First-principles data

PET-OMAD-S (machine-learned potential) predicts that Sr3CaF8 (space group #221) has an enthalpy of mixing ΔH_mix from the Fm-3m end members CaF2 and SrF2 of 9.718 meV atom⁻¹.